Computed values

SnB2S4 in #66 was studied in r2SCAN, where its nearest-neighbour bond length d(B–S) equals 1.92 angstrom and its nearest-neighbour bond length d(Sn–S) equals 3.02 angstrom.
C6H18Cl4MnN2 in #14 was studied in r²SCAN+rVV10, where its nearest-neighbour bond length d(N–H) equals 1.03 angstrom, its nearest-neighbour bond length d(H–C) equals 1.09 angstrom, its nearest-neighbour bond length d(H–Cl) equals 2.18 angstrom and its nearest-neighbour bond length d(Mn–Cl) equals 2.48 angstrom.
Within r²SCAN+U, CoSrAs2O7 in #14 is found to have a nearest-neighbour bond length d(As–O) of 1.66 angstrom, a nearest-neighbour bond length d(Co–O) of 1.99 angstrom and a nearest-neighbour bond length d(Sr–O) of 2.53 angstrom.
Ga3LaSrO7 in #35 was studied in r2SCAN, where its nearest-neighbour bond length d(Ga–O) equals 1.80 angstrom, its nearest-neighbour bond length d(La–O) equals 2.41 angstrom and its nearest-neighbour bond length d(Sr–O) equals 2.54 angstrom.
MgSb4Te7 in #164 was studied in r²SCAN+rVV10, where its nearest-neighbour bond length d(Mg–Te) equals 2.97 angstrom and its nearest-neighbour bond length d(Sb–Te) equals 2.98 angstrom.
BaBe2(BO3)2 in Fddd was studied in r2SCAN, where its nearest-neighbour bond length d(B–O) equals 1.37 angstrom, its nearest-neighbour bond length d(Be–O) equals 1.60 angstrom and its nearest-neighbour bond length d(Ba–O) equals 2.80 angstrom.
Within r2SCAN, Ba3SrSn4O12 in Pmmm is found to have a nearest-neighbour bond length d(Sn–O) of 2.05 angstrom, a nearest-neighbour bond length d(Sr–O) of 2.85 angstrom and a nearest-neighbour bond length d(Ba–O) of 2.89 angstrom.
MgCu2GeTe4 in #121 was studied in r²SCAN+rVV10, where its nearest-neighbour bond length d(Cu–Te) equals 2.56 angstrom, its nearest-neighbour bond length d(Ge–Te) equals 2.63 angstrom and its nearest-neighbour bond length d(Mg–Te) equals 2.79 angstrom.
Within r2SCAN, CrN2 in P63/mmc is found to have a N–N nearest-neighbor distance of 1.34 angstrom and a nearest-neighbour bond length d(Cr–N) of 1.95 angstrom.
CsTiF4 in P4/nmm was studied in r²SCAN+U, where its nearest-neighbour bond length d(Ti–F) equals 1.89 angstrom and its nearest-neighbour bond length d(Cs–F) equals 3.00 angstrom.
SiO2 in I-43m was studied in r2SCAN, where its nearest-neighbour bond length d(Si–O) equals 1.61 angstrom.
Within r2SCAN, double perovskite OsInSr2O6 is found to have a nearest-neighbour bond length d(Os–O) of 1.97 angstrom, a nearest-neighbour bond length d(In–O) of 2.14 angstrom and a nearest-neighbour bond length d(Sr–O) of 2.50 angstrom.
Within r²SCAN+rVV10, Ge2Se3 in #166 is found to have a nearest-neighbour bond length d(Ge–Se) of 2.57 angstrom.
Within r²SCAN+rVV10, magnesium hexafluoroantimonate (MgSb2F12) in #2 is found to have a nearest-neighbour bond length d(Sb–F) of 1.85 angstrom and a nearest-neighbour bond length d(Mg–F) of 1.99 angstrom.
Ba3Si2P4 in #15 was studied in r²SCAN+rVV10, where its nearest-neighbour bond length d(Si–P) equals 2.24 angstrom and its nearest-neighbour bond length d(Ba–P) equals 3.18 angstrom.
Within r²SCAN+rVV10, In4CdBr6 in #128 is found to have a nearest-neighbour bond length d(Cd–Br) of 2.71 angstrom and a nearest-neighbour bond length d(In–Br) of 3.17 angstrom.